- CdZnSeTe [I212121], neutral Zn vacancy, 32-atom cell, from the pure elements: DFT-r2SCAN formation energy 3.03 eV
- MgO<sub>8</sub>Sn<sub>3</sub>Zn [Cm, No. 8], neutral vacancy on the O sublattice (V<sub>O</sub>) (site 1 of 6), 26-atom cell, from the pure elements: MACE-MPA-0 (machine-learned potential) formation energy 4.33 eV
- GaIr<sub>2</sub>Zn [P4/mmm, No. 123], neutral O interstitial (O<sub>i</sub>), 32-atom cell, from the pure elements: DFT-r2SCAN formation energy 1.75 eV
- Ag<sub>3</sub>Ba<sub>2</sub>MgSn<sub>4</sub> [P-4m2, No. 115], neutral Mg-on-Ag antisite (Mg<sub>Ag</sub>) (5-fold site), 30-atom cell, from the pure elements: SG4 (remark: doubtful: it includes the strain energy of another functional's geometry) formation energy -0.09 eV
- CaMg<sub>14</sub>Zr [P4/mmm, No. 123], neutral Zr-on-Mg antisite (Zr<sub>Mg</sub>) (site 1 of 5), 32-atom cell, from the pure elements: r²SCAN+SOC (remark: doubtful: it includes the strain energy of another functional's geometry) formation energy 0.09 eV
- Hf<sub>2</sub>RuSi<sub>2</sub> [P4/mbm, No. 127], neutral Ru-on-Si antisite (Ru<sub>Si</sub>), 30-atom cell, from the pure elements: DFT-PBEsol formation energy 2.46 eV
- Ag<sub>3</sub>S<sub>3</sub>Te [P2<sub>1</sub>/m, No. 11], neutral Te-on-Ag antisite (Te<sub>Ag</sub>) (5-fold site), 28-atom cell, from the pure elements: PET-MAD-S 1.6 (machine-learned potential) formation energy 0.78 eV
- In2AlAsSb2 [Pm], neutral Sb-on-In antisite (site 4 of 4), 24-atom cell, from the pure elements: DFT-PBEsol formation energy 1.30 eV
- Au<sub>3</sub>CuPd<sub>2</sub> [C2/m, No. 12], neutral Au-on-Pd antisite (Au<sub>Pd</sub>) (site 3 of 3), 36-atom cell, from the pure elements: DFT-r2SCAN formation energy 0.15 eV
- AgCo<sub>4</sub>Se<sub>8</sub> [I-4m2, No. 119], neutral vacancy on the Se sublattice (V<sub>Se</sub>) (3-fold site), 26-atom cell, from the pure elements: DFT (LDA) (remark: doubtful: it includes the strain energy of another functional's geometry) formation energy 2.00 eV
- ordered Mg<sub>0.25</sub>Cd<sub>0.75</sub>Te [I-42m, No. 121], neutral vacancy on the Cd sublattice (V<sub>Cd</sub>) (site 1 of 2), 40-atom cell, from the pure elements: DFT-PBEsol (remark: doubtful) formation energy 2.68 eV
- ordered Mg<sub>3</sub>In<sub>0.75</sub>Ga<sub>0.25</sub> [P4/mmm, No. 123], neutral In-on-Mg antisite (In<sub>Mg</sub>) (site 3 of 5), 32-atom cell, from the pure elements: DFT-HSE06 (remark: doubtful: it includes the strain energy of another functional's geometry) formation energy -0.04 eV